rev-vdW-DF2//r2SCAN+rVV10 gives the reaction OH(surface) + 1/2 Cl2(g) → Cl(surface) + 1/2 O2(g) + 1/2 H2(g) on Cl-exchanged α-cristobalite SiO2(101) (initially 4.9 single silanols per nm², 0.6 OH per nm² replaced by Cl) (simulation cell with a 1.63 nm² cross-section parallel to the surface) (remark: not checked against measurements) a mean reaction energy (from zero up to this coverage) of 1.73 eV.
HSE06 on r2SCAN geometries predicts that an O atom (neighbours Ga at 1.81 Å (which has 4 O), Zn at 1.98 Å (4 O), In at 2.10 Å (5 O); 3.25 Å from the defect) at an O vacancy (charge +1; the missing O was bonded to 2 In and 1 Ga; nearest metals Ga at 1.7 Å, In at 1.9 Å, In at 2.4 Å, Zn at 3.2 Å and Zn at 3.3 Å) in amorphous phase of InGaZnO4 (3 K/ps quench) (remark: not checked against measurements; a learned potential made the glass; this form is never the stable one in HSE06) has an isotropic ¹⁷O hyperfine coupling of -42.1 MHz, a principal ¹⁷O hyperfine value (smallest in size) of -30.1 MHz, a principal ¹⁷O hyperfine value (middle in size) of -30.3 MHz and a principal ¹⁷O hyperfine value (largest in size) of -66.0 MHz.
DFT-HSE06 predicts that Co on Hf's site in monoclinic HfO2 in P21/c (charge 0, spin 5/2, about C1 symmetry, nucleus: O with 2 Hf at 2.01 to 2.02 Å and 1 Co at 2.06 Å, 2.06 Å from the atom with the most spin) (remark: a lower, rearranged state exists) has an isotropic ¹⁷O hyperfine coupling a of -10.9 MHz, an axial ¹⁷O hyperfine coupling b (A∥ = a + 2b) of -4.34 MHz, a quadrupole coupling eQVzz/h of ¹⁷O of -1.66 MHz, a field-gradient asymmetry η of 0.66, a net spin on the atom (in its Voronoi cell) of 0.126 electrons and a net s spin on the atom (in its PAW sphere) of 0.007 electrons.
r2SCAN ΔSCF on r2SCAN+rVV10 geometries predicts that a Ti atom (bonded to 4 N, and to Ru of the surface) of intact adsorbed Ti(NMe2)4 on bare Ru(0001) (coverage 0.99 per nm²) (remark: not checked against measurements; less sure for a transition metal in a compound) has a core-level Ti 2p3/2 binding-energy shift (relative to Ti bonded to 4 N in gaseous Ti(NMe2)4, after adding the adsorbate-free surface's work function) of -0.52 eV, an initial-state part of the Ti 2p3/2 shift (relative to Ti bonded to 4 N in gaseous Ti(NMe2)4, after adding the adsorbate-free surface's work function) of 2.29 eV and a final-state (screening) part of the Ti 2p3/2 shift (relative to Ti bonded to 4 N in gaseous Ti(NMe2)4, after adding the adsorbate-free surface's work function) of -2.81 eV.